Computed values

Formula, System, Theory, Remark, Result
wurtzite ZnO(101̄0) fluorinated to 11.9 F nm⁻², "etch step *ZnF + *O + HF(g) + H2O(g) → *ZnF-F + *O-H + H2O(g), where F is shared with Zn and Zn (HF splitting its H-F bond over ZnF and O, with H2O as the proton's relay), at a site with one Zn that starts bonded to O at 1.88, O at 1.93, O at 1.99 and F at 2.05 Å, 1.34 nm² cell", r2SCAN+rVV10, "not checked against measurements; the surface is metastable, as it has a lower form", "co-adsorption energy of both molecules before reaction (negative if bound) -1.66 eV; reaction energy (from the separated reactants to the separated products) -1.11 eV; reaction energy (from the separated reactants to the adsorbed products, before desorption) -2.13 eV; desorption energy of the gaseous product 1.02 eV"
OH-terminated α-cristobalite SiO₂(101) with 4.9 OH nm⁻² as single silanols, "reaction O-H* + Si(OMe)4 + NH3 → O-Si(OMe)3* + MeOH + NH3 (first ligand exchange), 1.63 nm² cell", RPBE//r2SCAN+rVV10, not checked against measurements, "co-adsorption energy of both molecules before reaction (negative if bound) -0.26 eV; reaction energy (from the separated reactants to the separated products) -0.05 eV; reaction energy (from the separated reactants to the separated products, at the best site found) -0.22 eV; reaction energy (from the separated reactants to the adsorbed products, before desorption) -0.29 eV; desorption energy of both gaseous products 0.24 eV"
chlorine-terminated rutile TiO₂ (110) facet with 2.6 bridging and 2.6 singly coordinated Cl per nm², "etch step *TiCl + *O + HF(g) + H2O(g) → *TiCl-F + *O-H + H2O(g) (HF splitting its H-F bond over TiCl and O, with H2O as the proton's relay), 1.15 nm² cell", r2SCAN+rVV10, not checked against measurements; includes the strain of a crowded layer; sensitive to the slab's thickness, co-adsorption energy of both molecules before reaction (negative if bound) -2.21 eV
H-terminated Ge(111) (one H per surface Ge atom), "etch step (*Ge)SiH2Cl + HF(g) + H2O(g) → *GeH + H2O(g) + SiH2ClF(g) (HF breaking the last Si-Ge back bond, with H2O as the proton's relay), 1.25 nm² cell", HSE06-D3(BJ)//r2SCAN+rVV10 with a ωB97M-V cluster correction, not checked against measurements, "co-adsorption energy of both molecules before reaction (negative if bound) -0.71 eV; reaction energy (from the separated reactants to the separated products) -0.89 eV; reaction energy (from the separated reactants to the adsorbed products, before desorption) -1.39 eV; desorption energy of both gaseous products 0.50 eV"
AlN(101̄0) with coadsorbed OH (one on each surface Al) and H (one on each surface N), "etch step *Al + *OH + HCl(g) + H2O(g) → *Al-Cl + H2O(g) + H2O(g) (HCl turning OH into H2O, with H2O as the proton's relay), 0.93 nm² cell", HSE06-D3(BJ)//r2SCAN+rVV10, "not checked against measurements; the surface is metastable, as it has a lower form", "co-adsorption energy of both molecules before reaction (negative if bound) -1.00 eV; reaction energy (from the separated reactants to the separated products) -0.29 eV; reaction energy (from the separated reactants to the adsorbed products, before desorption) -1.28 eV; desorption energy of both gaseous products 0.98 eV"
diamond(100)-(2×1) with 1 H per dimer carbon (2 per dimer), "etch step (*C)2(*CH)CH + HF(g) + HF(g) → (*C)2(*CH)CF + HF(g) + H2(g) (HF replacing H, with a second HF as the proton's relay), 1.01 nm² cell", r2SCAN+rVV10, not checked against measurements, "co-adsorption energy of both molecules before reaction (negative if bound) -0.56 eV; reaction energy (from the separated reactants to the separated products) 0.64 eV; reaction energy (from the separated reactants to the adsorbed products, before desorption) 0.20 eV; desorption energy of both gaseous products 0.44 eV"
F-covered GaN(0001) having three F atoms for each four uppermost Ga, "etch step *GaF2 + *N + HF(g) + H2O(g) → *GaF2-F + *N-H + H2O(g), where F is shared with Ga (HF splitting its H-F bond over GaF2 and N, with H2O as the proton's relay), 1.05 nm² cell", HSE06-D3(BJ)//r2SCAN+rVV10, not checked against measurements; the polar slab has an unscreened field, co-adsorption energy of both molecules before reaction (negative if bound) -3.13 eV
amorphous Si₃N₄ with NH₂ and NH surface densities of 4.3 and 4.3 nm⁻², "etch step (*N)3Si(NH2) + HF(g) + H2O(g) → (*N)2SiF(NH2) + *NH + H2O(g) (HF breaking the Si-N back bond, with H2O as the proton's relay), at the Si that starts bonded to N at 1.72, N at 1.75, N at 1.77 and N at 1.77 Å, whose 1.77 Å bond breaks, 1.16 nm² cell", rev-vdW-DF2//r2SCAN+rVV10, "not checked against measurements; a proton is already shared or passed in the adsorbed state; one patch of a glass that a learned potential made; one site of one small amorphous model; the surface is metastable, as it has a lower form", co-adsorption energy of both molecules before reaction (negative if bound) -1.58 eV